At the DFT (PBE) level, a (100) surface slab of FeCo (about 8 Å thick, with Ru for the outermost Fe) shows a highest spin magnetic moment among all atomic sites of 2.662 μB.

At the DFT (PBE) level, HfN (P63/mmc) (under +1% of biaxial strain in the (0001) plane) shows a mean density of states in a window of roughly ±0.4 eV centred on E$_F$ of 0.230 states/eV per atom.

At the hybrid DFT (HSE06) level, a neutral missing sulfur atom (v$_{S}$) in anhydrous calcium sulfate (F-43m) (24-atom cell) shows a theoretical HOMO-LUMO gap of 3.432 eV, a net magnetic moment of the simulation cell (spin only) of 6 μB and a highest spin magnetic moment among all atomic sites of 1.283 μB.

At the PET-OMAD-S (machine-learned potential) level, gallium on the tin site (Ga$_{Sn}$) in PtSnTe$_4$ (P2/m) (1 in 4) (remark: doubtful: it includes the strain energy of another functional's geometry) shows a ΔE$_{sub}$ of -0.07 eV.

According to DFT (PBEsol), the (0001) surface of ilmenite-type lithium metaniobate (R-3) (18.9 Å film) has an ionization energy of 6.75 eV.

According to optB88-vdW, a neutral indium self-interstitial (In$_{i}$) in Cu$_7$InO$_4$ (C2/m) (36-atom cell, from the pure elements) (remark: doubtful: it includes the strain energy of another functional's geometry) has an E$_{form}$ of 1.34 eV.

At the DFT (LDA) level, InBiSe$_3$ (C2/m) shows a lowest optical phonon frequency at Γ (imaginary shown as negative) of 44.24 cm⁻¹.

At the PBE+D3(BJ) level, a sheet of CuC2N2S2 (P-1) (1 layer) (remark: not the ground state) shows an E$_{vac}$ − E$_{CBM}$ of 5.79 eV.